| Crystal | Space group | System | Theory | Remark | Result |
|---|---|---|---|---|---|
| interstitial H in a non-crystalline In-Ga-Zn mixed oxide (In:Ga:Zn = 10:1:1 by moles of metal) | - | 177-atom sample no. 1, Fermi level at the conduction band minimum, against ½H2 | r²SCAN | a learned potential made the glass; the activation energy is too high, to judge by measurements | E_f + E_m (lowest formation energy, long-range migration barrier), q = +1 -0.27 eV |
| YNi4P2 | P42/mnm | r2SCAN structure | r²SCAN+SOC | - | specific Sharvin conductance, (001) plane 0.518 ×10¹⁵ S/m²; specific Sharvin conductance, (100) plane 0.386 ×10¹⁵ S/m²; specific Sharvin conductance, (110) plane 0.400 ×10¹⁵ S/m²; specific Sharvin conductance, (101) plane 0.498 ×10¹⁵ S/m²; specific Sharvin conductance, (111) plane 0.482 ×10¹⁵ S/m² |
| pristine NiAl(110) | - | intact adsorbed Ni(CO)4, coverage 1.08 per nm² | r²SCAN on r²SCAN+rVV10 geometries | partly dissociated, with a bond stretched by over 18%; at best metastable, as a reacted form is lower | WF after adsorption 5.07 eV |
| aqueous cleavage of the Ge-O bond of Ge(OH)3-OSiH3 (a cluster model of SiGe's oxide) by two HF | - | 3 further explicit waters, etchant at 1 mol/L, its parts already together, associative path | ωB97M-V/SMD//B3LYP-D4 | this method missed its lab check | ΔG_RC relative to isolated reactants (T = 25 °C) 31.2 kJ mol⁻¹; ΔG‡(TS1) vs. separated reactants (Ge–F formation + H transfer, 25 °C) 38.9 kJ mol⁻¹; Gibbs free energy of the first intermediate (adduct) relative to the separated reactants at 25 °C 20.4 kJ mol⁻¹; relative Gibbs energy of TS2 (2 H transfers, 25 °C, separated reactants = 0) 26.3 kJ mol⁻¹; Gibbs free energy of the second intermediate (adduct) relative to the separated reactants at 25 °C 2.8 kJ mol⁻¹; free energy of the third transition state (Ge–F bond forming, hydrogen transfer) with respect to the isolated reactants at 25 °C 36.8 kJ mol⁻¹ |
| a shorted capacitor of wurtzite GaN (0001) between N-ended TaN(111) electrodes | - | 8 cation planes thick, rock-salt TaN strained to fit the film, abrupt single-domain model, at the interface that the polarization points away from | r²SCAN+rVV10 | not checked against measurements; an electrode reconstructed | distance between the film's outermost cation plane and the first electrode plane 2.61 angstrom; electrode rumpling (first atomic layer) 0.00 angstrom; electrode Bader charge (half nearest the interface) 2.85 e/nm²; average Bader charge of the film's outermost N atoms -1.58 e; signed distance from the film's outermost cation plane to its outermost nitrogen atom (outward positive) 0.66 angstrom |
| SbBr⁻ + O dissociation channel of isolated SbOBr⁻ | - | - | ωB97M-V//ωB97X-D3(BJ) | not checked against measurements | E_diss at 0 K 4.71 eV |
| silicon-rich hydrogenated amorphous silicon nitride (SiN:H) with 13% H (modelled as Si52N56H16) | - | reaction Si-N + H2O → Si-OH + H-N of one molecule with one Si-N bond, at one 1.75 Å bond picked as typical, with the attacked Si bonded to 1 H and 3 N, and the leaving N to 3 Si at angles of 108° and 125° to the bond | transition-state theory on r²SCAN+rVV10 | not checked against measurements; the glass is a bond-switching model; other bonds change too; may be several orders of magnitude too high; the attacked bond doesn't fully break; no tunnelling or back reaction | log10(k/s⁻¹) at 25 °C, with the molecule already next to the bond -16.9; log10(r/s⁻¹) for the per-bond rate r at 25 °C and an equilibrium gas pressure of 1 bar -17.0 |
| otherwise clean Si(001)-2×1 | - | band of the Ge-H stretch of GeH bonded to Ge and two Si (2 modes per cell) at the reacting site before the step H* + H* → H2(g) (at the two atoms of one dimer (Ge-H and Ge-H)), 2.4 nm² cell | PBEsol | - | intensity-weighted average harmonic wavenumber 2014 cm^-1 |